Computed values

Within PET-MAD (a learned potential), Si hopping along Si¹⁺-Si¹⁺-O at a Si(111)/SiO2 interface, model A (entry 16: Si-Si 2.30 Å, Si-O-Si 135°) is found to have a formation energy referenced to the atom in crystalline Si of 3.53 eV and a migration energy barrier of 0.165 eV.
Within HSE06 (Psi4), SiH(OH) insertion into H3Si-SnH3 is found to have an insertion activation energy ΔE‡ of 8.98 kJ/mol, a ΔE_rxn of -172.75 kJ/mol and a singlet-to-triplet excitation energy of the inserting species of 140.61 kJ/mol.
a (10-13) grain boundary in Ru, second form, with S for its roomy atom and C for its tight atom was studied in r2SCAN (CP2K, on a learned potential's structure), where its specific resistance equals 0.735 fΩ m².
Within r2SCAN (VASP, relaxed), the In dopant occupying Si site 2 in layer 3 of an amorphous Ti0.33(Si,Ge)0.67 contact to Si0.5Ge0.5 (1 Ge and 3 Si nearest neighbors, sample 4) is found to have a segregation energy relative to the bulk of -0.53 eV, a ΔΦBn of 0.484 eV and a change in volume relative to the undoped structure of 7.58 Å3.